Simulation summary

r2SCAN meta-GGA run on ordered NaBr0.5I0.5 (R-3m, #166) finished: K_0 = 19 GPa
TASK run on Al4NP2Sb (P1, #1) finished: calculated band gap E_g = 0.00 eV
MACE-MPA-0 (machine-learned potential) run on Y2Pd3ZnSi4 (P-4m2, #115) finished: shear modulus (VRH average) = 42.05 GPa, VRH Young's modulus = 113.0 GPa, C11 = 174.4 GPa, C12 = 72.98 GPa, C13 = 105.0 GPa, C33 = 170.0 GPa
DD-r2SCANH run on C12H12O4 (C2/m), at 3 GPa finished: calculated minimum direct band gap = 7.500 eV
PET-MAD-S 1.6 (machine-learned potential) run on SrAgAs (P-6m2, #187) finished: K_0 = 52 GPa
MACE-MPA-0 (machine-learned potential) run on Y6NbSe12 (R-3, #148) finished: lowest zone-center optical phonon frequency (negative if imaginary) = -57.70 cm^-1
r2SCAN meta-GGA run on ZnRhSi2 (P4/nmm, #129) finished: DOS within ~0.2 eV of E_F = 0.281 states/eV per atom
PBEsol+DMFT run on Re4FeAl5 (P4/mmm) finished: calculated band gap E_g = 0.00 eV
DSH run on C13H11Br2N2Sb (Cm) finished: calculated band gap E_g = 4.38 eV
DFT-LDA run on CdRhSi2 (P4/nmm, #129), in the ZnRhSi2 lattice finished: calculated band gap E_g = 0.00 eV
mTASK run on MgTe (R-3m, #166) finished: hole effective mass m_h* harmonically averaged over directions = 0.571 m₀
DFT (PBEsol) run on BaFeSbO6 (P312, #149), in the BaRuSbO6 lattice finished: photon energy at which the absorption coefficient reaches 10 μm⁻¹ = 1.498 eV, reflectance at 589 nm = 25.75 %, real part of the complex refractive index at 589 nm = 2.566, absorption index k at 589 nm = 1.053, real part of the complex refractive index at 193 nm = 1.325, absorption index k at 193 nm = 0.673
r2SCAN meta-GGA run on LuB12 (Fm-3m, #225) finished: average volume per atom = 7.9 Å^3/atom
r2SCAN+SOC run on Zr6C (P-31m, #162) finished: DOS within ~0.2 eV of E_F = 0.768 states/eV per atom
MACE-MPA-0+D3(BJ) (machine-learned potential) run on BaRhO6Br (P312, #149) finished: lowest zone-center optical phonon frequency (negative if imaginary) = -91.51 cm^-1
DFT-LDA run on Cd5Zn2Se2Te5 (R3m, #160) (remark: doubtful: it includes the strain energy of another functional's geometry) finished: formation enthalpy = -0.31 eV/atom
SCAN0 run on Sr2SH2 (I4/mmm, #139) finished: calculated minimum direct band gap = 4.731 eV, 50th-percentile optical transition energy = 8.433 eV
HSE06 hybrid DFT run on Na2MgI4 (Cmmm, #65) finished: calculated minimum direct band gap = 4.426 eV
DFT (PBEsol) run on Ag2Fe3Ge (R-3m) (remark: not the ground state) finished: formation enthalpy = 0.18 eV/atom
DFT (PBEsol) run on Co2Cu2In2BiSb (P1, #1), ordered, space group P1, 50% unlike pairs finished: DOS within ~0.4 eV of E_F = 0.602 states/eV per atom, total energy with respect to the Pm-ordered phase = -4.107 meV atom⁻¹
DFT (PBEsol) run on Ti3In2 (R-3m, #166) finished: average volume per atom = 18.3 Å^3/atom
B3PW91 run on BaMn2F6 (P-31m, #162), up-up-down spin configuration finished: max. atomic spin moment m_s = 4.630 Bohr magnetons, E − E(FM start) = -0.071 meV per Mn atom
MACE-MPA-0 (machine-learned potential) run on Ru3AgCu2 (P3m1, #156) finished: formation enthalpy = 0.27 eV/atom
BLYP+D3(BJ) run on C5H5ClIN (P21/m, #11), -0.75% [001] uniaxial strain finished: calculated minimum direct band gap = 1.872 eV